Computed values

TaMn (R-3m) was studied in DFT (r2SCAN), where its maximum atomic magnetic moment μ_max equals 2.65 μ_B, its magnetization equals 0.00 T and its absolute spin polarisation at the Fermi level equals 0.00 %.